DFT results

crystal & space group & case & functional & remark & result \\
\hline
monoclinic Co8Ge3As5(011) surface & Pm & slab: large & r2SCAN & - & DFT-r2SCAN adsorption energy of atomic hydrogen -0.45 eV; DFT-r2SCAN adsorption energy of atomic sulfur -1.26 eV; hydrogen adsorption energy minus sulfur adsorption energy with the r2SCAN meta-GGA functional 0.80 eV \\
trigonal Ga16TeO24F6(0001) surface & P-3 & - & r2SCAN+rVV10 & - & ionization energy (IE) calculated with a semilocal XC functional 9.35 eV; electron affinity (semilocal DFT) 6.60 eV \\
hexagonal Y5Ru3(0001) surface & P63/mcm & - & RPBE & on (0001), C next to Ru and Y, H to Ru & Ea(CH4(g) dissociative adsorption, RPBE) 0.66 eV; RPBE transition-state energy for CH4 dissociation 0.66 eV \\
cubic Ag3Al2V3O12 & Ia-3d & - & HSE06 & - & computed band-gap energy 3.44 eV \\
tetragonal SrLaAlGeO6 & P4mm & - & PBEsol & - & computed band-gap energy 2.59 eV \\
Ca24Mg7PtO32 & C2/m & (11-2) surface & r2SCAN & - & surface energy σ 1.34 J/m² \\
Zr6TaIn3C6Bi2 & P2/m & - & r2SCAN+rVV10 & - & mean atomic volume 17.7 Å3/atom \\
rhombohedral Ti3Mo2Tc2 & R-3m & - & r2SCAN & - & formation energy per atom -0.41 eV per atom \\
tetragonal Na4RuH6 & P4/mnc & face: (0 0 1) & r2SCAN+rVV10 & - & relative area of the {001} form in the equilibrium morphology 2 % \\
orthorhombic PbGaF7 & Imma & - & HSE06 & - & computed direct band gap 5.24 eV \\
rhombohedral ordered BaThSb0.5As1.5(10-14) surface & R-3m & - & r2SCAN+rVV10 & - & surface energy σ 1.19 J/m² \\
monoclinic KBaPt3AuTl2In2 & Pm & - & PBEsol & - & formation energy per atom -0.38 eV per atom \\
rhombohedral CuZnScO3 & R3m & - & HSE06 & - & mean atomic volume 12.5 Å3/atom \\
Zn32S31 & P-43m & - & r2SCAN & - & net spin moment 0.00 μB per atom \\
orthorhombic Pb4Ru4O13 & Pmma & - & r2SCAN & - & net spin moment 0.00 μB per atom \\
triclinic Sr7FeTa4V4O24 & P1 & - & r2SCAN+U & - & mean atomic volume 12.5 Å3/atom \\
orthorhombic CsAg2VSe4 & Ama2 & elements: metals & r2SCAN+rVV10 & - & lowest formation energy of an AB + BA antisite defect pair 1.32 eV \\
Na4SiO4 & P-421c & - & HSE06 & - & computed band-gap energy 5.10 eV \\
rhombohedral Li2SrBiI & R-3m & - & HSE06+D3 & - & mean atomic volume 28.3 Å3/atom \\
Sc2Fe2RuAl & C2/m & - & r2SCAN & - & mean formation energy of a set of vacancies 2.45 eV \\
cubic TmIr & Pm-3m & - & r2SCAN, from the Fermi surface & - & mean intraband plasma frequency 3.98 eV \\
trigonal Ir8O & P-3m1 & - & r2SCAN & - & net spin moment 0.00 μB per atom \\
rhombohedral Cd4(OH)ICl2F4 & R-3m & - & HSE06+D3 & - & formation energy per atom -1.62 eV per atom \\
trigonal NaNb3N4 & P-3m1 & - & r2SCAN & - & formation energy per atom -1.06 eV per atom \\
Ba2CuSi3 & P6/mmm & - & r2SCAN+rVV10 & - & net spin moment 0.00 μB per atom \\
rhombohedral Li3Sr8Cu2Si4I2Cl3 & R-3m & - & r2SCAN+rVV10 & - & mean atomic volume 26.8 Å3/atom \\
Ti2MnAl & Pmma & - & r2SCAN & - & formation energy per atom -0.29 eV per atom \\
HfZrO4 & P-4m2 & - & r2SCAN+rVV10 & - & net spin moment 0.00 μB per atom \\
Lu3ScO6 & R-3 & - & r2SCAN & - & net spin moment 0.00 μB per atom \\
tetragonal BaZrPb & I4/mmm & non-spin-polarized & r2SCAN+rVV10 & - & formation energy per atom -0.40 eV per atom \\
monoclinic BaTi6Ta3C6O6 & C2/m & - & r2SCAN & - & density 6.83 g/cc; E_compound − E_competing phases 40 meV per atom; E_coh 7.26 eV per atom; DOS(EF) 0.17 per eV per atom \\
Sc6Sn2B & Fm-3m & face: (1 0 0) & r2SCAN & - & area-weighted mean surface energy from the Wulff construction 1.10 J/m²; flatness of the Wulff polyhedron 1; degree of elongation of the equilibrium particle shape 1; sphericity (Wulff construction) 0.91; formation energy of a 5 nm nanoparticle -0.400 eV per atom; relative area of the {100} form in the equilibrium morphology 17 % \\